Computed values

Task: estimate the DFT (r2SCAN) result for a two-dimensional (2D) nanosheet of WMoTe2SSe.
Answer: enthalpy of mixing from the two-dimensional end members WMoS3Se and WMoTe3Se of the same structure type 7.684 meV/atom